Calculations on the In$_{\mathrm{Si}}$-V$_{\mathrm{Si}}$ associate in Si (charge -1, spin 1, about D3d symmetry, nucleus: Si with 3 Si at 2.35 to 2.39 Å and 1 In at 2.83 Å, with the most spin, mean of 6 alike) with DD-PBE0 on HSE06 geometries yield a Voronoi spin population of the atom of 0.181 electrons.